## CS2 [Pbcn, orthorhombic]
r²SCAN+D3(BJ) results
remark: doubtful
mean electron mass: 1.38 m_e

## Rb2CaBr4 [I4/mmm, tetragonal]
r2SCAN results
mean electron mass: 0.39 m_e

## MgGaSiN3 [Cc, monoclinic], (001) plane strained biaxially by +1%
r2SCAN results
mean electron mass: 0.31 m_e

## In3Ga5Se5S3 [P3m1], -0.75% biaxial strain in the (0001) plane
rev-vdW-DF2 results
mean electron mass: 0.12 m_e

## BiIrF6 [R-3, rhombohedral]
LDA results
mean electron mass: 0.95 m_e

## Li2Ga2SiS6 [Cc, monoclinic]
r2SCAN results
mean electron mass: 0.47 m_e

## CH3N3O2S [P-1], +2% uniaxial strain along [001]
rVV10 results
remark: doubtful
mean electron mass: 4.75 m_e

## C7H8N4Se [P21]
LDA results
remark: doubtful
mean electron mass: 5.89 m_e

## ordered Mg0.8Cd0.2Se0.4Te0.6 [R3m, rhombohedral]
SG4 results
mean electron mass: 0.16 m_e

## ScAl3BN5 [Cm, monoclinic], lattice fixed to that of GaAl3BN5
r2SCAN results
mean electron mass: 0.58 m_e

## InAl5As3P3 [P3m1], -2.25% uniaxial strain along [11-20], other dimensions held
GLLB-SC results
remark: doubtful
mean electron mass: 0.34 m_e

## BaAuSeF [P4/nmm, tetragonal]
HSE06 results
mean electron mass: 0.32 m_e

## LiTaSe3 [R3c, rhombohedral]
MN12-L results
mean electron mass: 0.41 m_e

## TiGeO4 [Cm, monoclinic]
LAK results
remark: doubtful
mean electron mass: 4.20 m_e

## LiAgCuTaTe4 [P222, orthorhombic]
r2SCAN results
mean electron mass: 1.04 m_e

## NbSe2Cl2, sheet
GLLB-SC results
mean electron mass: 1.33 m_e